{"formula": "amorphous 5:1:6 indium-gallium-zinc oxide", "case": "O atom (bonded to 1 Ga and 3 Zn; 3.00 Å from the defect) at an O vacancy (charge 0; the missing O was bonded to 2 In and 1 Ga; nearest metals In at 1.6 Å, Ga at 1.7 Å, In at 2.4 Å, Zn at 3.3 Å and In at 3.6 Å)", "xc": "DFT (r2SCAN)", "remark": "not checked against measurements; a learned potential made the glass; it may ionize in a larger cell; with the core hole its sign may differ", "initial-state chemical shift of the O 1s binding energy from its mean in the defect-free film [eV]": 0.43, "defect-induced initial-state shift in the O 1s binding energy of the same atom [eV]": -0.21}
{"formula": "amorphous 2:3:1 indium-gallium-zinc oxide", "case": "O atom (bonded to 3 Ga; 2.59 Å from the defect) at an O vacancy holding one H (charge +1; as H on metal; the missing O was bonded to 2 In and 2 Ga; nearest metals In at 2.1 Å, Ga at 2.2 Å, Ga at 2.4 Å, In at 2.5 Å and Zn at 2.9 Å)", "xc": "DFT (r2SCAN)", "remark": "not checked against measurements; a learned potential made the glass; without the cell's charged background, about 0.2 eV higher per unit of positive charge; with the core hole its sign may differ", "initial-state chemical shift of the O 1s binding energy from its mean in the defect-free film [eV]": 0.28, "defect-induced initial-state shift in the O 1s binding energy of the same atom [eV]": 0.12}
{"formula": "amorphous In-Ga oxide (In:Ga = 2:1)", "case": "O atom (bonded to 4 In; to 3 In without the defect; 3.16 Å from the defect) at interstitial H (charge -1; as a hydroxyl; nearest metals Ga at 2.4 Å, In at 2.5 Å, In at 2.6 Å, In at 2.6 Å and In at 2.9 Å)", "xc": "DFT (r2SCAN)", "remark": "not checked against measurements; a learned potential made the glass; it may ionize in a larger cell; metals trap two of the electrons, and in HSE06 such forms are almost never as stable as charge +1; without the cell's charged background, about 0.2 eV higher per unit of positive charge; with the core hole its sign may differ", "initial-state chemical shift of the O 1s binding energy from its mean in the defect-free film [eV]": -0.05, "defect-induced initial-state shift in the O 1s binding energy of the same atom [eV]": 0.06}
{"formula": "In-Ga-O in the amorphous phase (In:Ga at. ratio 1:5)", "case": "O atom (bonded to 2 In and 1 Ga; 3.83 Å from the defect) at an O vacancy (charge +2; the missing O was bonded to 1 In and 2 Ga; nearest metals Ga at 2.2 Å, Ga at 2.4 Å, Ga at 2.8 Å, Ga at 2.8 Å and In at 2.9 Å)", "xc": "DFT (r2SCAN)", "remark": "not checked against measurements; a learned potential made the glass; without the cell's charged background, about 0.2 eV higher per unit of positive charge; with the core hole its sign may differ", "initial-state chemical shift of the O 1s binding energy from its mean in the defect-free film [eV]": 0.25, "defect-induced initial-state shift in the O 1s binding energy of the same atom [eV]": 0.11}
{"formula": "In-Zn-O in the amorphous phase (In:Zn at. ratio 5:1)", "case": "O atom (bonded to 4 In; 2.96 Å from the defect) at an O vacancy (charge 0; the missing O was bonded to 3 In and 1 Zn; nearest metals In at 2.0 Å, In at 2.2 Å, In at 2.5 Å, Zn at 3.3 Å and In at 3.5 Å)", "xc": "DFT (r2SCAN)", "remark": "not checked against measurements; a learned potential made the glass; it may ionize in a larger cell; with the core hole its sign may differ", "initial-state chemical shift of the O 1s binding energy from its mean in the defect-free film [eV]": -0.08, "defect-induced initial-state shift in the O 1s binding energy of the same atom [eV]": 0.12}
{"formula": "amorphous Ga2O3 (a-Ga2O3)", "case": "O atom (bonded to 3 Ga; 3.89 Å from the defect) at an O vacancy holding two H (charge +2; as one H on metal and a hydroxyl; the missing O was bonded to 3 Ga; nearest metals Ga at 1.7 Å, Ga at 2.1 Å, Ga at 2.9 Å, Ga at 3.3 Å and Ga at 3.4 Å)", "xc": "DFT (r2SCAN)", "remark": "not checked against measurements; a learned potential made the glass; without the cell's charged background, about 0.2 eV higher per unit of positive charge; with the core hole its sign may differ", "initial-state chemical shift of the O 1s binding energy from its mean in the defect-free film [eV]": 0.22, "defect-induced initial-state shift in the O 1s binding energy of the same atom [eV]": 0.16}
{"formula": "amorphous 3:2:1 indium-gallium-zinc oxide", "case": "O atom (bonded to 2 In, 1 Ga and 1 Zn; 3.69 Å from the defect) at interstitial H (charge +1; as a hydroxyl; nearest metals Zn at 2.3 Å, Ga at 2.4 Å, In at 2.6 Å, Ga at 3.0 Å and In at 3.0 Å)", "xc": "DFT (r2SCAN)", "remark": "not checked against measurements; a learned potential made the glass; without the cell's charged background, about 0.2 eV higher per unit of positive charge; with the core hole its sign may differ", "initial-state chemical shift of the O 1s binding energy from its mean in the defect-free film [eV]": 0.00, "defect-induced initial-state shift in the O 1s binding energy of the same atom [eV]": -0.09}
{"formula": "In-Zn-O in the amorphous phase (In:Zn at. ratio 2:1)", "case": "O atom (bonded to 3 In and 1 Zn; 3.61 Å from the defect) at an O vacancy (charge 0; the missing O was bonded to 3 In; nearest metals In at 1.3 Å, In at 1.7 Å, In at 3.4 Å, Zn at 3.5 Å and In at 3.5 Å)", "xc": "DFT (r2SCAN)", "remark": "not checked against measurements; a learned potential made the glass; the structure isn't a minimum in HSE06; it may ionize in a larger cell; includes a lasting rearrangement of the glass; with the core hole its sign may differ", "initial-state chemical shift of the O 1s binding energy from its mean in the defect-free film [eV]": -0.37, "defect-induced initial-state shift in the O 1s binding energy of the same atom [eV]": -0.33}
{"formula": "amorphous 2:1:3 indium-gallium-zinc oxide", "case": "O atom (bonded to 1 In, 1 Ga and 2 Zn; 3.19 Å from the defect) at an O vacancy holding one H (charge -1; as H on metal; the missing O was bonded to 1 In and 3 Zn; nearest metals Zn at 2.0 Å, Zn at 2.2 Å, In at 2.2 Å, Zn at 2.4 Å and Zn at 3.2 Å)", "xc": "DFT (r2SCAN)", "remark": "not checked against measurements; a learned potential made the glass; it may ionize in a larger cell; metals trap two of the electrons, and in HSE06 such forms are almost never as stable as charge +1; without the cell's charged background, about 0.2 eV higher per unit of positive charge; with the core hole its sign may differ", "initial-state chemical shift of the O 1s binding energy from its mean in the defect-free film [eV]": -0.69, "defect-induced initial-state shift in the O 1s binding energy of the same atom [eV]": 0.00}
{"formula": "In-Ga-O in the amorphous phase (In:Ga at. ratio 1:2)", "case": "O atom (bonded to 4 Ga; to 3 Ga without the defect; 3.19 Å from the defect) at an O vacancy (charge 0; the missing O was bonded to 2 Ga; nearest metals Ga at 1.6 Å, Ga at 1.7 Å, Ga at 2.6 Å, In at 3.3 Å and In at 3.5 Å)", "xc": "DFT (r2SCAN)", "remark": "not checked against measurements; a learned potential made the glass; with the core hole its sign may differ", "initial-state chemical shift of the O 1s binding energy from its mean in the defect-free film [eV]": 0.20, "defect-induced initial-state shift in the O 1s binding energy of the same atom [eV]": 0.05}
{"formula": "Ga-Zn-O in the amorphous phase (Ga:Zn at. ratio 1:2)", "case": "O atom (bonded to 1 Ga and 3 Zn; 3.95 Å from the defect) at an O vacancy holding one H (charge +1; as H on metal; the missing O was bonded to 1 Ga and 3 Zn; nearest metals Zn at 1.8 Å, Zn at 1.9 Å, Zn at 2.8 Å, Ga at 3.0 Å and Zn at 3.2 Å)", "xc": "DFT (r2SCAN)", "remark": "not checked against measurements; a learned potential made the glass; includes a lasting rearrangement of the glass; without the cell's charged background, about 0.2 eV higher per unit of positive charge; with the core hole its sign may differ", "initial-state chemical shift of the O 1s binding energy from its mean in the defect-free film [eV]": 0.12, "defect-induced initial-state shift in the O 1s binding energy of the same atom [eV]": -0.16}
{"formula": "Ga-Zn-O in the amorphous phase (Ga:Zn at. ratio 2:1)", "case": "O atom (bonded to 2 Ga and 2 Zn; 3.98 Å from the defect) at an O vacancy with two H 3.4 and 5.8 Å away (charge +2; as one H on metal and a hydroxyl; the missing O was bonded to 2 Ga and 1 Zn; the metals nearest to the vacant site are Ga at 1.7 Å, Ga at 2.0 Å, Zn at 2.2 Å, Ga at 3.3 Å and Zn at 3.4 Å)", "xc": "DFT (r2SCAN)", "remark": "not checked against measurements; a learned potential made the glass; includes a lasting rearrangement of the glass; without the cell's charged background, about 0.2 eV higher per unit of positive charge; with the core hole its sign may differ", "initial-state chemical shift of the O 1s binding energy from its mean in the defect-free film [eV]": -0.10, "defect-induced initial-state shift in the O 1s binding energy of the same atom [eV]": -0.04}
{"formula": "amorphous Ga-Zn oxide (Ga:Zn = 5:1)", "case": "O atom (bonded to 3 Ga; 3.21 Å from the defect) (the higher in shift of 2 such) at an O vacancy (charge 0; the missing O was bonded to 3 Ga; nearest metals Ga at 1.6 Å, Ga at 1.6 Å, Ga at 2.9 Å, Zn at 3.7 Å and Ga at 3.7 Å)", "xc": "DFT (r2SCAN)", "remark": "not checked against measurements; a learned potential made the glass; with the core hole its sign may differ", "initial-state chemical shift of the O 1s binding energy from its mean in the defect-free film [eV]": 0.33, "defect-induced initial-state shift in the O 1s binding energy of the same atom [eV]": 0.36}
{"formula": "In-Zn-O in the amorphous phase (In:Zn at. ratio 1:2)", "case": "O atom (bonded to 2 In and 2 Zn; 3.47 Å from the defect) at an O vacancy (charge 0; the missing O was bonded to 3 Zn; nearest metals Zn at 1.5 Å, Zn at 1.7 Å, Zn at 1.7 Å, Zn at 2.9 Å and Zn at 3.2 Å)", "xc": "DFT (r2SCAN)", "remark": "not checked against measurements; a learned potential made the glass; with the core hole its sign may differ", "initial-state chemical shift of the O 1s binding energy from its mean in the defect-free film [eV]": 0.21, "defect-induced initial-state shift in the O 1s binding energy of the same atom [eV]": -0.13}
{"formula": "amorphous In-Ga-Zn oxide (In:Ga:Zn = 1:2:1)", "case": "O atom (bonded to 1 In, 1 Ga and 1 Zn; 2.78 Å from the defect) at an O vacancy with one H 2.3 Å away (charge -1; as H on metal; the missing O was bonded to 1 In, 2 Ga and 1 Zn; the metals nearest to the vacant site are Ga at 1.6 Å, In at 1.7 Å, Ga at 2.5 Å, Zn at 2.6 Å and In at 3.7 Å)", "xc": "DFT (r2SCAN)", "remark": "not checked against measurements; a learned potential made the glass; metals trap two of the electrons, and in HSE06 such forms are almost never as stable as charge +1; without the cell's charged background, about 0.2 eV higher per unit of positive charge; with the core hole its sign may differ", "initial-state chemical shift of the O 1s binding energy from its mean in the defect-free film [eV]": -0.84, "defect-induced initial-state shift in the O 1s binding energy of the same atom [eV]": -0.02}
{"formula": "In-Zn-O in the amorphous phase (In:Zn at. ratio 1:1)", "case": "O atom (bonded to 2 In and 2 Zn; 3.93 Å from the defect) at an O vacancy with one H 2.0 Å away (charge -1; as H on metal; the missing O was bonded to 3 In and 1 Zn; the metals nearest to the vacant site are Zn at 1.5 Å, In at 2.0 Å, In at 2.3 Å, In at 2.8 Å and In at 3.0 Å)", "xc": "DFT (r2SCAN)", "remark": "not checked against measurements; a learned potential made the glass; it may ionize in a larger cell; metals trap two of the electrons, and in HSE06 such forms are almost never as stable as charge +1; without the cell's charged background, about 0.2 eV higher per unit of positive charge; with the core hole its sign may differ", "initial-state chemical shift of the O 1s binding energy from its mean in the defect-free film [eV]": -0.32, "defect-induced initial-state shift in the O 1s binding energy of the same atom [eV]": -0.03}
{"formula": "amorphous In-Ga-Zn oxide (In:Ga:Zn = 1:3:6)", "case": "O atom (bonded to 2 Ga and 1 Zn; 3.45 Å from the defect) at interstitial H (charge -1; as H on metal; nearest metals Zn at 1.6 Å, In at 2.2 Å, Zn at 2.6 Å, Ga at 2.7 Å and Ga at 3.1 Å)", "xc": "DFT (r2SCAN)", "remark": "not checked against measurements; a learned potential made the glass; usually not the lowest form at this charge; includes a lasting rearrangement of the glass; without the cell's charged background, about 0.2 eV higher per unit of positive charge; with the core hole its sign may differ", "initial-state chemical shift of the O 1s binding energy from its mean in the defect-free film [eV]": -0.20, "defect-induced initial-state shift in the O 1s binding energy of the same atom [eV]": -0.03}
{"formula": "amorphous In-Ga oxide (In:Ga = 1:1)", "case": "O atom (bonded to 2 In and 2 Ga; 3.58 Å from the defect) at an O vacancy (charge 0; the missing O was bonded to 3 In and 1 Ga; nearest metals Ga at 1.5 Å, In at 2.0 Å, In at 2.4 Å, In at 2.5 Å and Ga at 3.5 Å)", "xc": "DFT (r2SCAN)", "remark": "not checked against measurements; a learned potential made the glass; with the core hole its sign may differ", "initial-state chemical shift of the O 1s binding energy from its mean in the defect-free film [eV]": 0.02, "defect-induced initial-state shift in the O 1s binding energy of the same atom [eV]": 0.02}
{"formula": "amorphous 1:3:2 indium-gallium-zinc oxide", "case": "O atom (bonded to 2 Ga and 2 Zn; 2.26 Å from the defect) at an O vacancy holding two H (charge 0; as two H on metals; the missing O was bonded to 2 Ga and 2 Zn; nearest metals Zn at 1.9 Å, Ga at 2.0 Å, Ga at 2.1 Å, Zn at 2.4 Å and Zn at 3.4 Å)", "xc": "DFT (r2SCAN)", "remark": "not checked against measurements; a learned potential made the glass; with the core hole its sign may differ", "initial-state chemical shift of the O 1s binding energy from its mean in the defect-free film [eV]": 0.43, "defect-induced initial-state shift in the O 1s binding energy of the same atom [eV]": 0.20}
{"formula": "amorphous 1:4:1 indium-gallium-zinc oxide", "case": "O atom (bonded to 1 In and 2 Ga; 2.80 Å from the defect) at an O vacancy holding two H (charge 0; as two H on metals; the missing O was bonded to 1 In, 1 Ga and 1 Zn; nearest metals Ga at 1.7 Å, Zn at 2.1 Å, In at 2.3 Å, Ga at 3.3 Å and Ga at 3.7 Å)", "xc": "DFT (r2SCAN)", "remark": "not checked against measurements; a learned potential made the glass; with the core hole its sign may differ", "initial-state chemical shift of the O 1s binding energy from its mean in the defect-free film [eV]": -0.13, "defect-induced initial-state shift in the O 1s binding energy of the same atom [eV]": 0.04}
{"formula": "In-Zn-O in the amorphous phase (In:Zn at. ratio 1:3)", "case": "O atom (bonded to 2 In and 2 Zn; 3.76 Å from the defect) at interstitial H (charge +1; as a hydroxyl; nearest metals Zn at 2.3 Å, Zn at 2.5 Å, Zn at 2.5 Å, Zn at 2.5 Å and In at 2.6 Å)", "xc": "DFT (r2SCAN)", "remark": "not checked against measurements; a learned potential made the glass; without the cell's charged background, about 0.2 eV higher per unit of positive charge; with the core hole its sign may differ", "initial-state chemical shift of the O 1s binding energy from its mean in the defect-free film [eV]": -0.52, "defect-induced initial-state shift in the O 1s binding energy of the same atom [eV]": 0.09}
{"formula": "In-Zn-O in the amorphous phase (In:Zn at. ratio 1:5)", "case": "O atom (bonded to 1 In and 3 Zn; 3.17 Å from the defect) at interstitial H (charge +1; as a hydroxyl; nearest metals Zn at 2.3 Å, Zn at 2.4 Å, Zn at 2.8 Å, Zn at 2.8 Å and Zn at 2.8 Å)", "xc": "DFT (r2SCAN)", "remark": "not checked against measurements; a learned potential made the glass; without the cell's charged background, about 0.2 eV higher per unit of positive charge; with the core hole its sign may differ", "initial-state chemical shift of the O 1s binding energy from its mean in the defect-free film [eV]": 0.17, "defect-induced initial-state shift in the O 1s binding energy of the same atom [eV]": 0.42}
{"formula": "In-Ga-O in the amorphous phase (In:Ga at. ratio 3:1)", "case": "O atom (bonded to 2 In and 1 Ga; 3.12 Å from the defect) at an O vacancy (charge 0; the missing O was bonded to 2 In and 1 Ga; nearest metals In at 1.6 Å, Ga at 1.6 Å, In at 2.3 Å, In at 3.2 Å and Ga at 3.5 Å)", "xc": "DFT (r2SCAN)", "remark": "not checked against measurements; a learned potential made the glass; with the core hole its sign may differ", "initial-state chemical shift of the O 1s binding energy from its mean in the defect-free film [eV]": 0.53, "defect-induced initial-state shift in the O 1s binding energy of the same atom [eV]": 0.00}
{"formula": "amorphous 1:1:4 indium-gallium-zinc oxide", "case": "O atom (bonded to 1 In and 2 Zn; 3.01 Å from the defect) at an O vacancy holding one H (charge +1; as H on metal; the missing O was bonded to 1 In, 1 Ga and 2 Zn; nearest metals Ga at 1.8 Å, Zn at 2.0 Å, In at 2.5 Å, Zn at 2.6 Å and Ga at 3.2 Å)", "xc": "DFT (r2SCAN)", "remark": "not checked against measurements; a learned potential made the glass; without the cell's charged background, about 0.2 eV higher per unit of positive charge; with the core hole its sign may differ", "initial-state chemical shift of the O 1s binding energy from its mean in the defect-free film [eV]": 0.03, "defect-induced initial-state shift in the O 1s binding energy of the same atom [eV]": 0.16}